Computed values

Crystal & Case & Theory & Remark & Result \\
\hline
the reaction Ir(CH2CHCH2)(CO)3* → Ir(CH2CHCH2)(CO)2* + CO* on Ir(111) & - & r2SCAN+rVV10//rev-vdW-DF2 & the same calculation in rev-vdW-DF2 missed its lab check; it probably has a faster way to split & energy of the transition state relative to the gas-phase reactant -4.48 eV \\
NbF$_{4}$(OH)(H$_{2}$O) + HF = NbF$_{5}$(H$_{2}$O)$_{2}$ (aqueous) & - & r2SCAN-D4/SMD//B3LYP-D4 with no outer waters & not checked against measurements, and ωB97M-V/SMD's mean absolute error on binding constants is 8.1 log units & log10 of the equilibrium constant at 25 °C 3.4 \\
gas-phase dissociation Al(OEt)3 → Al(OEt)2 + OEt & - & B2GP-PLYP-D3(BJ)//ωB97X-D3(BJ) & not checked against measurements; a structure keeps a stray imaginary mode & bond dissociation energy at 0 K 4.91 eV \\
a Si dangling bond (backed by three C) near the interface of SiO2 on the polar faces of 4H-SiC & 0.8 Å into the 4H-SiC from interface 1, the Si face, (0001), of 4H-SiC against SiO2, total charge 0, reaction: Si• + NH3 → Si-NH2 + H & HISS & one path at one site in one model; an end point may not be fully relaxed; not checked against measurements & energy of the final state relative to the neutral dangling bond alone and NH3 in the gas 2.18 eV \\